{"formula": "hydroxyl-covered monoclinic HfO2(-111) with OH densities of 2.3 nm⁻² (terminal) and 2.3 nm⁻² (bridging)", "case": "surface Hf atom (bonded to 6 O, and to N of the adsorbate; 1.8 Å below the adsorbate-free surface's top heavy atom; one of 2 alike) beside the adsorbed product of the step O-H* + Hf(NEtMe)4 → O-Hf(NEtMe)3* + HNEtMe, surface concentration Γ = 0.76 nm⁻²", "xc": "HSE06 ΔSCF on r2SCAN+rVV10 geometries", "remark": "its lab check passed, but had no case like this; its calibration, in a metal, may not carry over; the product may have lower forms; less sure for a transition metal in a compound", "EB(Hf 4f7/2) (adsorbate-free surface E_vac = 0, calibrated to one experimental line) [eV]": 21.29}
{"formula": "α-cristobalite SiO2(101) with 4.9 single silanols per nm²", "case": "Hf atom (in C6H18HfN3; bonded to 3 N, and to 2 O of the surface) of the adsorbed product of the step O-Hf(NEtMe)3* + NH3 → O-Hf(NH2)(NEtMe)2* + HNEtMe (earlier: Hf(NEtMe)4 binds at O-H and loses NEtMe as HNEtMe), coverage 0.61 per nm²", "xc": "r2SCAN ΔSCF on r2SCAN+rVV10 geometries", "remark": "its lab check passed, but had no case like this; its calibration, in a metal, may not carry over; the product may have lower forms; less sure for a transition metal in a compound", "EB(Hf 4f7/2) (adsorbate-free surface E_vac = 0, calibrated to one experimental line) [eV]": 21.04}
{"formula": "bare, unpassivated (001) surface of the C54 polymorph of TiSi2", "case": "Hf atom (bonded to 4 Cl, and to 2 Si and 2 Ti of the surface) of intact adsorbed HfCl4, surface concentration Γ = 0.64 nm⁻²", "xc": "RPBE ΔSCF on r2SCAN+rVV10 geometries", "remark": "its lab check passed, but had no case like this; the thin slab distorts; the surface is metastable, as it has a lower form; partly dissociated, with a bond stretched by over 18%; its calibration, in a metal, may not carry over; less sure for a transition metal in a compound", "binding energy Eb of the hafnium 4f7/2 level with respect to the Fermi energy after calibration to one experimental line [eV]": 15.17}
{"formula": "Si(100)-(2×1) with every dimer capped by one OH and one H, the OH groups aligned on one side of the row", "case": "Hf atom (in C6H16HfN2; bonded to 2 N, and to 2 O of the surface) of the adsorbed product of the step O-H* + O-Hf(NEtMe)3* → (O)2Hf(NEtMe)2* + HNEtMe (earlier: Hf(NEtMe)4 binds at O-H and loses NEtMe as HNEtMe), surface concentration Γ = 0.85 nm⁻²", "xc": "r2SCAN ΔSCF on r2SCAN+rVV10 geometries", "remark": "its lab check passed, but had no case like this; its calibration, in a metal, may not carry over; the product may have lower forms; less sure, as electrons probably drifted into a level that the hole pulls down; less sure for a transition metal in a compound", "EB(Hf 4f7/2) (adsorbate-free surface E_vac = 0, calibrated to one experimental line) [eV]": 20.25}
{"formula": "bare wurtzite ZnO(10-10) surface", "case": "Hf atom (in Cl2Hf; bonded to 2 Cl, and to 4 O of the surface) of the adsorbed product of the step HfCl3* → HfCl2* + Cl* (earlier: HfCl4 dissociates at its bond to Cl), surface concentration Γ = 0.75 nm⁻²", "xc": "PBEsol ΔSCF on r2SCAN+rVV10 geometries", "remark": "its lab check passed, but had no case like this; its calibration, in a metal, may not carry over; the product may have lower forms; less sure for a transition metal in a compound", "EB(Hf 4f7/2) (adsorbate-free surface E_vac = 0, calibrated to one experimental line) [eV]": 21.51}
{"formula": "clean RuAl(110) surface", "case": "Hf atom (bonded to 3 N and C, and to Ru and Al of the surface) of intact adsorbed HfCp(NMe2)3, surface concentration Γ = 1.00 nm⁻²", "xc": "PBEsol ΔSCF on r2SCAN+rVV10 geometries", "remark": "its lab check passed, but had no case like this; partly dissociated, with a bond stretched by over 18%; its calibration, in a metal, may not carry over; at best metastable, as a reacted form is lower; less sure for a transition metal in a compound", "binding energy Eb of the hafnium 4f7/2 level with respect to the Fermi energy after calibration to one experimental line [eV]": 14.72}
{"formula": "β-Si3N4(0001) with 6.0 NH2 and 6.0 NH per nm²", "case": "Hf atom (in C9H17HfN2; bonded to 2 N and 5 C, and to N of the surface) of the adsorbed product of the step N-H* + HfCp(NMe2)3 → N-Hf(C5H5)(NMe2)2* + HNMe2, coverage 0.67 per nm²", "xc": "HSE06 ΔSCF on r2SCAN+rVV10 geometries", "remark": "its lab check passed, but had no case like this; its calibration, in a metal, may not carry over; the product may have lower forms; less sure for a transition metal in a compound", "EB(Hf 4f7/2) (adsorbate-free surface E_vac = 0, calibrated to one experimental line) [eV]": 19.72}
{"formula": "hexagonal La2O3(0001) hydroxylated to 10.0 OH groups/nm²", "case": "Hf atom (in C6H16HfN2; bonded to 2 N, and to 3 O of the surface) of the adsorbed product of the step O-H* + O-Hf(NEtMe)3* → (O)2Hf(NEtMe)2* + HNEtMe (earlier: Hf(NEtMe)4 binds at O-H and loses NEtMe as HNEtMe), surface concentration Γ = 0.83 nm⁻²", "xc": "r2SCAN ΔSCF on r2SCAN+rVV10 geometries", "remark": "its lab check passed, but had no case like this; one of several forms of this termination; the surface is metastable, as it has a lower form; its calibration, in a metal, may not carry over; the product may have lower forms; a little less sure, as it converged slowly; less sure for a transition metal in a compound", "EB(Hf 4f7/2) (adsorbate-free surface E_vac = 0, calibrated to one experimental line) [eV]": 18.49}
{"formula": "Mo(110)-(2×1) with 0.5 ML of O in threefold hollow sites", "case": "Hf atom (in Cl3Hf; bonded to 3 Cl, and to 2 O and Mo of the surface) of the adsorbed product of the step HfCl4 → HfCl3* + Cl*, surface concentration Γ = 0.89 nm⁻²", "xc": "r2SCAN ΔSCF on r2SCAN+rVV10 geometries", "remark": "its lab check passed, but had no case like this; its calibration, in a metal, may not carry over; the product may have lower forms; less sure for a transition metal in a compound", "binding energy Eb of the hafnium 4f7/2 level with respect to the Fermi energy after calibration to one experimental line [eV]": 16.31}
{"formula": "bare Ru(0001) slab", "case": "Hf atom (bonded to 4 F, and to Ru of the surface) of intact adsorbed HfF4, surface concentration Γ = 0.99 nm⁻²", "xc": "PBEsol ΔSCF on r2SCAN+rVV10 geometries", "remark": "its lab check passed, but had no case like this; its calibration, in a metal, may not carry over; less sure for a transition metal in a compound", "binding energy Eb of the hafnium 4f7/2 level with respect to the Fermi energy after calibration to one experimental line [eV]": 15.57}
{"formula": "clean GaN(10-10) surface", "case": "Hf atom (in Cl3Hf; bonded to 3 Cl, and to 2 N and Ga of the surface) of the adsorbed product of the step HfCl4 → HfCl3* + Cl*, surface concentration Γ = 1.01 nm⁻²", "xc": "PBEsol ΔSCF on r2SCAN+rVV10 geometries", "remark": "its lab check passed, but had no case like this; its calibration, in a metal, may not carry over; the product may have lower forms; less sure, as electrons probably drifted into a level that the hole pulls down; less sure for a transition metal in a compound", "EB(Hf 4f7/2) (adsorbate-free surface E_vac = 0, calibrated to one experimental line) [eV]": 21.73}
{"formula": "bare TiN(100)", "case": "Hf atom (bonded to 3 N and 5 C, and to N of the surface) of intact adsorbed HfCp(NMe2)3, coverage 0.86 per nm²", "xc": "RPBE ΔSCF on r2SCAN+rVV10 geometries", "remark": "its lab check passed, but had no case like this; its calibration, in a metal, may not carry over; less sure for a transition metal in a compound", "binding energy Eb of the hafnium 4f7/2 level with respect to the Fermi energy after calibration to one experimental line [eV]": 16.30}
{"formula": "hydroxylated α-Al2O3 (0001) facet with bridge-bonded OH at a surface concentration of 15.3/nm²", "case": "Hf atom (in Br3Hf; bonded to 3 Br, and to 3 O of the surface) of the adsorbed product of the step O-H* + HfBr4 → O-HfBr3* + HBr, surface concentration Γ = 0.73 nm⁻²", "xc": "r2SCAN ΔSCF on r2SCAN+rVV10 geometries", "remark": "its lab check passed, but had no case like this; its calibration, in a metal, may not carry over; the product may have lower forms; less sure for a transition metal in a compound", "EB(Hf 4f7/2) (adsorbate-free surface E_vac = 0, calibrated to one experimental line) [eV]": 21.03}